gamma-silicon nitride in Fd-3m, at a pressure of 1.5 GPa
functional: PW91
remark: doubtful: it includes the strain energy of another functional's geometry
enthalpy relative to the P31c structure: 71.52 meV/atom